Calculated properties

Compound, Space group, Case, Method, Remark, Result
LaY5O9, Cm, -, DFT (LDA), doubtful, hole mass (harmonic mean over directions) 3.548 m_e
AuAsF4, Cmmm, -, DFT-PBEsol, doubtful, hole mass (harmonic mean over directions) 0.833 m_e
SnZnTe2, -, "sheet, +1.5% biaxial strain in its plane", DFT-PBE, -, "hole mass (harmonic mean over directions) 0.814 m_e; energy relative to the unstrained cell 3.308 meV/atom; mean in-plane stress, positive in tension 0.854 N/m"
LiYPCl, R3m, -, PBE+D3(BJ), -, hole mass (harmonic mean over directions) 1.599 m_e
Sc2AsPO8, I-4m2, "+3% uniaxial strain along [100], other dimensions held", optB88-vdW, -, hole mass (harmonic mean over directions) 3.024 m_e
lithium tetraiodoaluminate, I41md, -, DFT (LDA), doubtful, hole mass (harmonic mean over directions) 1.740 m_e
GeY2S4, I-4m2, -, DFT (LDA), -, hole mass (harmonic mean over directions) 0.457 m_e
cesium sodium yttrium fluoride, Fm-3m, -, DFT (r2SCAN), doubtful, hole mass (harmonic mean over directions) 8.828 m_e